DFT results

1. ordered Ge₀.₂₅Si₀.₇₅ (#160), substitutional arsenic impurity at the germanium site (As_Ge), 1 of 7 replaced: GGA-PBE unit-cell parameter a 3.900 Å, c 19.19 Å, average of the 4 shortest interatomic distances from the doping site 2.444 Å, change in average atomic volume -0.351 %
2. ordered AlP₀.₅As₀.₅ (#31), (100) surface plane, 5.9 Å slab: WC (remark: doubtful: it includes the strain energy of another functional's geometry) surface energy per unit area 0.95 J m-2
3. Y₃Sc₂InN₆ (#156), substitutional magnesium impurity at the yttrium site (Mg_Y) (site 3 of 3), 1 of 9 replaced: PET-OMAD-S+D3(BJ) (machine-learned potential) energy of substitution 2.62 eV
4. ordered Si₀.₅Ge₀.₅ (#44), substitutional phosphorus impurity at the germanium site (P_Ge), 1-in-16 doping, with +1.2% equibiaxial strain parallel to (110): GGA-PBE theoretical largest Eg near the Fermi energy 0.410 eV, theoretical occupied-unoccupied gap 0.000 eV [measured: Si0.5Ge0.5 (alloy, amorphous): optical gap = 1.45 eV (film, hydrogenated a-Si,Ge:H, about 50 at.% Ge, glow discharge, Tauc plot)]
5. ordered ZnSe₀.₂₅Te₀.₇₅ (#115), neutral zinc-site vacancy (V_Zn) (next to 4 Te), supercell size: 32 atoms, reference: pure elements: GGA-PBEsol defect formation enthalpy ΔHf 2.18 eV
6. InAlN2 (P3m1), neutral In vacancy (site 1 of 3), 36-atom cell, from the pure elements: GGA-PBEsol defect formation enthalpy ΔHf 5.93 eV
7. TiMoS4 (R3m), As substituting for S (site 2 of 4), 1 in 16: r²SCAN+D3(BJ) (remark: doubtful) c 35.78 Å
8. monoclinic NaOH (#11), (010) surface plane, 6.7 Å slab: GGA-PBEsol valence band maximum below the vacuum level 4.13 eV